First-principles data

a-ZrO₂-coated a-SiO₂, O vacancy (charge +1; spin moment 1 μB; 2.8 Å into the amorphous ZrO2 from the interface; nearest its centre are O at 1.6 Å, O at 1.6 Å and Zr at 1.6 Å) in a stack
functional: PBEsol on HSE06 geometries
remark: atoms' shifts narrowly missed their lab check; one small model of the interface; includes a wider rearrangement of the stack; atoms move off their sites
defect-induced initial-state Zr 3d core-level shift for one atom 2.9 Å from the defect center: 0.19 eV
defect-induced initial-state O 1s core-level shift for one atom 3.0 Å from the defect center: -0.21 eV
defect-induced initial-state O 1s core-level shift for one atom 3.1 Å from the defect center: 0.26 eV
defect-induced initial-state Zr 3d core-level shift for one atom 3.1 Å from the defect center: 0.00 eV
defect-induced initial-state O 1s binding-energy shift for one atom 3.2 Å from the defect center (3rd highest value among 3 site types at that distance): 0.04 eV
defect-induced O 1s core-level binding energy shift (initial-state approximation, single atom at 3.2 Å from the defect centre, 2nd highest in value of 3 groups there): 0.57 eV